Computed values

Compound  Symmetry  experiment  Functional  Static permittivity
hexagonal PtCs₂  P6₃/mmc  -  r2SCAN meta-GGA  26
rhombohedral Sc₂O₃  R3̄c  Sc2O3 (Ia-3): static permittivity 14.5  r2SCAN+D4  19
orthorhombic SnKF₃  Imm2  -  r2SCAN meta-GGA  15
monoclinic KNO  C2/c  -  r2SCAN meta-GGA  9
LiLuO2  I41/amd  -  r2SCAN meta-GGA  23
TiGeO4  Pmn21  -  r2SCAN meta-GGA  54
MgPH  C2  -  r2SCAN meta-GGA  9
RbLuZnF6  F-43m  -  r2SCAN meta-GGA  7
Cd3BeTe4  P-43m  -  r2SCAN meta-GGA  10
orthorhombic AuNaTe  Pnma  -  r2SCAN+rVV10  12
trigonal Ba₂GeBr₆  P31m  -  r2SCAN+rVV10  10
LiF  P4/mmm  LiF (phase not stated): static permittivity 8.9 (at 10 GHz, extrapolated from powder-resin mixtures with Lichtenecker's law, density corrected, powder-resin mixture measurements)  r2SCAN meta-GGA  4